Computed values

* defect stannite zinc gallium selenide (space group I-42m), neutral native gallium interstitial (Ga_i), supercell size: 35 atoms, reference: pure elements: r²SCAN E_form 2.81 eV
* monoclinic intermetallic NiCu2Al (space group Cm), neutral copper-site vacancy (V_Cu) (next to 3 Al and 9 Cu), supercell size: 36 atoms, reference: pure elements: GGA-PBEsol E_form 1.27 eV
* tetragonal intermetallic Pt5Ag (space group P4/mmm), neutral platinum-site vacancy (V_Pt) (site 1 of 3), in the platinum-rich limit, using a cell of 24 atoms: PET-OMAD-S (machine-learned potential) E_form 0.74 eV
* Sc8SiAs3Te4 (space group R-3m), neutral Si-on-Te antisite (site 2 of 2), 32-atom cell, from the pure elements: LDA (remark: doubtful: it includes the strain energy of another functional's geometry) E_form 1.94 eV
* Ca5P3H (space group P63/mcm), neutral Ar interstitial, 36-atom cell, from the pure elements: LDA (remark: doubtful: it includes the strain energy of another functional's geometry) E_form 2.77 eV
* Ba2VN3 (space group Cmcm), neutral Ba vacancy, 36-atom cell, from the pure elements: r²SCAN E_form 4.72 eV
* Sc5CuS8 (space group F-43m), neutral Sc vacancy (6-fold site), 28-atom cell, from the pure elements: BEEF-vdW (remark: doubtful: it includes the strain energy of another functional's geometry) E_form 7.70 eV
* LiAuP2 (space group Cc), neutral Au vacancy, 32-atom cell, from the pure elements: rev-vdW-DF2 (remark: doubtful: it includes the strain energy of another functional's geometry) E_form 1.35 eV